First-principles data

Compound; Space group; System; Functional; Remark; Result
phase Pi Al3Si2O7(OH)3; -; -; r2SCAN meta-GGA; -; "powder d 0.00 pm/V; largest d with pump and harmonic polarised alike 0.00 pm/V"
ZnInGeAs3; Cm; p-type carriers; r2SCAN + spin-orbit coupling; The undoped crystal's own electrons and holes change the coefficient by 10 μV/K or more up to 10¹⁹ per cm³ at 300 K, up to 10¹⁹ at 600 K and up to 10²⁰ at 900 K, and the second set's often at heavier doping and lower temperature too. Those values, of which some even have their sign reversed, hang on the gap, and on giving electrons and holes the same relaxation time. r2SCAN usually makes a gap too narrow. HSE06 gives these bands a gap of 0.25 eV; "highest power factor over relaxation time (300 K) 5.6 ×10¹⁰ W/(m K² s); highest power factor over relaxation time (600 K) 20 ×10¹⁰ W/(m K² s); highest power factor over relaxation time (900 K) 40 ×10¹⁰ W/(m K² s)"
NaTbO2; I41/amd; -; r2SCAN meta-GGA; -; "strongest infrared line 310 cm-1; strongest infrared line's intensity 1490 km/mol; total infrared intensity 2705 km/mol; highest polar longitudinal frequency 577 cm-1"
silicon diphosphate; P21/c; conduction-band electrons; r2SCAN + spin-orbit coupling; -; "Seebeck coefficient at 900 K (doping 1e+18 per cm³) -549 μV/K; Seebeck coefficient at 900 K (doping 1e+19 per cm³) -352 μV/K; Seebeck coefficient at 900 K (doping 1e+20 per cm³) -168 μV/K"